Simulation summary

When Nb on Al's site in GaAlSb2 (P-4m2) (an ordered alloy, in the growth that favours it most, with chemical potentials relative to the elements of -0.81 eV for Nb and -0.37 eV for Al) is calculated with r²SCAN+rVV10 with HSE06 band edges (remark: not converged with the cell's size; not checked against measurements), the ΔEf(q = -1) with the Fermi energy at the VBM is 3.99 eV.
We ran HSE06-D3(BJ)//r²SCAN+rVV10 on the etch step *AlF2 + *O + HF(g) + HF(g) → *AlF2-F + *O-H + HF(g) (HF splitting its H-F bond over AlF2 and O, with a second HF as the proton's relay) on fluorinated α-Al2O3(0001), with 5.1 terminal F and 5.1 bridging F per nm² (1.37 nm² cell) (remark: not checked against measurements) and found that its ΔE_ads of the co-adsorbed reactant pair (negative if favorable) is -1.40 eV and its reaction energy ΔE at the most favourable site found (isolated reactants to isolated products) is -0.66 eV.
We ran transition-state theory on rev-vdW-DF2//r²SCAN+rVV10 on the reaction O-H* + O-Mg(C5H5)* → (O)2Mg* + CpH (later ligand exchange; following O-H* + MgCp2 → O-Mg(C5H5)* + CpH; the grafted Mg is bonded to one O and one OH of the surface) on α-cristobalite SiO₂(101) surface with 4.9 single silanol groups/nm² (in-plane supercell area of 1.63 nm²) (remark: r2SCAN+rVV10 missed its lab check on barriers; a lower path may exist; may be largely strain; the products lie above the transition state) and found that its log₁₀ k at 100 °C (barrier crossing, k in s⁻¹) is 11.1, its log₁₀ k at 200 °C (barrier crossing, k in s⁻¹) is 11.5, its log₁₀ k at 300 °C (barrier crossing, k in s⁻¹) is 11.7 and its log₁₀ k at 400 °C (barrier crossing, k in s⁻¹) is 11.8.
When the gas-phase protolysis W((CH3)3CN)2(N(CH3)2)2 + CH3OH → W((CH3)3CN)2(N(CH3)2)(CH3O) + HN(CH3)2 is calculated with transition-state theory with Eckart tunneling on ωB97M-V//ωB97X-D3(BJ) (remark: this method missed its lab check on rates), the log10 of the ratio of reaction rate to collision rate at 100 °C in the high-pressure limit is -7.2, the log10 of the ratio of reaction rate to collision rate at 200 °C in the high-pressure limit is -7.1, the log10 of the ratio of reaction rate to collision rate at 300 °C in the high-pressure limit is -6.9 and the log10 of the ratio of reaction rate to collision rate at 400 °C in the high-pressure limit is -6.8.